DFT results

Crystal & Space group & Functional & Result \\
\hline
TmPtAs & P6_3/mmc & DFT (r2SCAN) & unscreened free-carrier plasma energy ħω_p 3.29 eV; lowest unscreened intraband plasma energy over electric-field directions 2.74 eV; lowest plasmon frequency 15.06 eV; α_s (opaque sample) 51 %; luminous transmittance of a 10 nm thick film 35 %; bandwidth of hyperbolic dispersion 0.03 eV \\
TiNi6Zn5 & P2/m & DFT (r2SCAN) & unscreened free-carrier plasma energy ħω_p 3.67 eV; lowest unscreened intraband plasma energy over electric-field directions 2.75 eV; lowest plasmon frequency 13.87 eV; localized surface plasmon resonance quality factor −ε_1/ε_2 at 633 nm 0.13; α_s (opaque sample) 39 %; luminous transmittance of a 10 nm thick film 21 % \\
LaCu3Al2 & Cmcm & DFT (r2SCAN) & unscreened free-carrier plasma energy ħω_p 3.51 eV; lowest unscreened intraband plasma energy over electric-field directions 3.36 eV; lowest plasmon frequency 13.02 eV; α_s (opaque sample) 41 %; luminous transmittance of a 10 nm thick film 22 %; bandwidth of hyperbolic dispersion 0.00 eV \\
RuIrO4 & Cmmm & DFT (r2SCAN) & unscreened free-carrier plasma energy ħω_p 2.48 eV; lowest unscreened intraband plasma energy over electric-field directions 1.99 eV; lowest plasmon frequency 8.67 eV; localized surface plasmon resonance quality factor −ε_1/ε_2 at 633 nm 0.28; α_s (opaque sample) 56 %; luminous transmittance of a 10 nm thick film 71 % \\
In7Sb & Fm-3m & DFT (r2SCAN) & unscreened free-carrier plasma energy ħω_p 6.85 eV; lowest plasmon frequency 11.45 eV; localized surface plasmon resonance quality factor −ε_1/ε_2 at 633 nm 1.6; α_s (opaque sample) 14 %; luminous transmittance of a 10 nm thick film 13 %; mean imaginary part of the interband dielectric function from 800 to 2500 nm 94 \\
YAlSn & Cmcm & DFT (r2SCAN) & unscreened free-carrier plasma energy ħω_p 4.02 eV; lowest unscreened intraband plasma energy over electric-field directions 3.32 eV; lowest plasmon frequency 14.26 eV; α_s (opaque sample) 43 %; luminous transmittance of a 10 nm thick film 19 %; bandwidth of hyperbolic dispersion 0.00 eV \\
LaScNi2 & Amm2 & DFT (r2SCAN) & unscreened free-carrier plasma energy ħω_p 3.75 eV; lowest unscreened intraband plasma energy over electric-field directions 2.81 eV; lowest plasmon frequency 12.04 eV; α_s (opaque sample) 42 %; luminous transmittance of a 10 nm thick film 22 %; bandwidth of hyperbolic dispersion 0.00 eV \\
Y2TaIr3 & P63/mmc & DFT (r2SCAN) & unscreened free-carrier plasma energy ħω_p 3.38 eV; lowest plasmon frequency 14.43 eV; α_s (opaque sample) 45 %; luminous transmittance of a 10 nm thick film 22 %; bandwidth of hyperbolic dispersion 0.00 eV; mean imaginary part of the interband dielectric function from 800 to 2500 nm 31 \\
Ca2In3Si2 & C2/m & DFT (r2SCAN) & unscreened free-carrier plasma energy ħω_p 4.80 eV; lowest unscreened intraband plasma energy over electric-field directions 4.04 eV; lowest plasmon frequency 12.67 eV; localized surface plasmon resonance quality factor −ε_1/ε_2 at 633 nm 0.27; α_s (opaque sample) 35 %; luminous transmittance of a 10 nm thick film 20 % \\
Ti2Nb6Pt & C2/m & DFT (r2SCAN) & unscreened free-carrier plasma energy ħω_p 3.85 eV; lowest unscreened intraband plasma energy over electric-field directions 3.70 eV; lowest plasmon frequency 13.14 eV; localized surface plasmon resonance quality factor −ε_1/ε_2 at 633 nm 0.31; α_s (opaque sample) 32 %; luminous transmittance of a 10 nm thick film 16 % \\
Ta2Nb5 & R-3m & DFT (r2SCAN) & unscreened free-carrier plasma energy ħω_p 7.81 eV; lowest plasmon frequency 10.33 eV; localized surface plasmon resonance quality factor −ε_1/ε_2 at 633 nm 0.13; α_s (opaque sample) 31 %; luminous transmittance of a 10 nm thick film 27 %; bandwidth of hyperbolic dispersion 0.00 eV \\
Dy4FeGa12 & Im-3m & DFT (r2SCAN) & unscreened free-carrier plasma energy ħω_p 4.08 eV; lowest plasmon frequency 14.52 eV; localized surface plasmon resonance quality factor −ε_1/ε_2 at 633 nm 0.16; α_s (opaque sample) 34 %; luminous transmittance of a 10 nm thick film 16 %; mean imaginary part of the interband dielectric function from 800 to 2500 nm 53 \\